Calculated properties

Formula & Case & Method & Remark & Bader charge on Ne [e] & Maximum atomic displacement of the glass [Å] & Strain energy of the glass network [eV] \\
\hline
hydrogenated amorphous SiCN with 21 atomic percent hydrogen (simulated as Si$_{46}$N$_{32}$C$_{26}$H$_{28}$) & one Ne atom, at one cell's bottleneck, in a ring of 10 Si, 7 C and 3 N atoms, centred 1.83 Å from the nearest atom of the undisturbed glass, closest contact Ne to H 1.97 Å, at the transition state & r2SCAN+rVV10 & the glass is a bond-switching model & -0.04 & 0.15 & 0.07 \\
a-SnO$_2$ & one Ne atom, solute at rest in its lowest-energy site in one amorphous cell, centred 1.88 Å from the nearest atom of the solute-free host, minimum solute–host separation r(Ne–O) = 2.38 Å & r2SCAN+rVV10 & a learned potential made the glass & -0.05 & 0.56 & 0.30 \\